Calculated properties

- MgZn5Sb4 (P-42m): PBEsol+D3(BJ) (remark: doubtful) density of electronic states g(E) within roughly 0.2 eV on either side of the Fermi level 0.219 states/eV per atom
- TaRuCo2 (P4/mmm), +4.5% shear strain between [001] and [110]: DFT (PBEsol) density of electronic states g(E) within roughly 0.2 eV on either side of the Fermi level 1.083 states/eV per atom, average electron speed at the Fermi level 3.096 10⁵ m/s
- Pt3TeSe5 (P3m1), +4.5% biaxial strain in the (0001) plane: DFT (PBE) (remark: doubtful: the average over energy may be far from the value at the Fermi level itself, and can even change the other way) density of electronic states g(E) within roughly 0.2 eV on either side of the Fermi level 0.285 states/eV per atom
- Zr2HF (P-4m2), at 6 GPa: DFT (PBE) density of electronic states g(E) within roughly 0.2 eV on either side of the Fermi level 0.425 states/eV per atom
- SmLaCrGa6 (F-43m): DFT (PBE) density of electronic states g(E) within roughly 0.2 eV on either side of the Fermi level 1.256 states/eV per atom, spin polarization near the Fermi level 68.53 %, maximum spin magnetic moment on a single atom 5.337 μB
- Cr2Tl (I4/mmm): DFT (PBEsol) density of electronic states g(E) within roughly 0.2 eV on either side of the Fermi level 0.926 states/eV per atom, average electron speed at the Fermi level 2.970 10⁵ m/s
- HfWO4 (P4/mmm), +1.5% uniaxial deformation along [001]: DFT (PBEsol) density of electronic states g(E) within roughly 0.2 eV on either side of the Fermi level 0.778 states/eV per atom, strain energy 3.504 meV atom⁻¹, uniaxial tensile stress (negative in compression) 7.173 GPa
- Si3C2 (Cm), +1.6% uniaxial deformation along [010]: GFN1-xTB (tight binding) density of electronic states g(E) within roughly 0.2 eV on either side of the Fermi level 0.222 states/eV per atom, strain energy 1.420 meV atom⁻¹, uniaxial tensile stress (negative in compression) 2.193 GPa
- CoNiAl2 (P21), -3% uniaxial strain along [100], other dimensions held: r2SCAN meta-GGA density of electronic states g(E) within roughly 0.2 eV on either side of the Fermi level 0.703 states/eV per atom, strain energy 10.66 meV atom⁻¹, uniaxial tensile stress (negative in compression) -9.992 GPa
- FeCrO4, sheet: DFT (PBEsol) density of electronic states g(E) within roughly 0.2 eV on either side of the Fermi level 1.075 states/eV per atom, spin polarization near the Fermi level -21.56 %, maximum spin magnetic moment on a single atom 1.944 μB
- Ba6PtSnO2 (P4/mmm): WC density of electronic states g(E) within roughly 0.2 eV on either side of the Fermi level 0.567 states/eV per atom
- Sr2TiTaO6 (P4/mmm), +3% uniaxial deformation along [100]: WC density of electronic states g(E) within roughly 0.2 eV on either side of the Fermi level 0.206 states/eV per atom, strain energy 10.94 meV atom⁻¹, uniaxial tensile stress (negative in compression) 9.034 GPa
- Cs2InCoF6 (Fm-3m): DFT (PBEsol) density of electronic states g(E) within roughly 0.2 eV on either side of the Fermi level 0.870 states/eV per atom, spin polarization near the Fermi level -92.68 %, maximum spin magnetic moment on a single atom 2.478 μB
- Al2O2Te (I4/mmm): DFT (PBEsol) density of electronic states g(E) within roughly 0.2 eV on either side of the Fermi level 0.302 states/eV per atom
- SnSi3C2Ge2 (Pmm2), +2.4% (100) biaxial strain: DFT (PBE) density of electronic states g(E) within roughly 0.2 eV on either side of the Fermi level 0.222 states/eV per atom
- Ta2Br (C2/m), constrained to the Ta2Cl lattice: LAK density of electronic states g(E) within roughly 0.2 eV on either side of the Fermi level 0.628 states/eV per atom, average electron speed at the Fermi level 4.303 10⁵ m/s